Formula, Space group, Method, Remark, Result
RbScZnBr₆, "P312, #149", B1WC, -, calculated band gap 4.13 eV
BaLuO2Cl, P4mm, DFT-PBEsol, doubtful, reciprocal of the direction-averaged inverse hole effective mass 1.727 m₀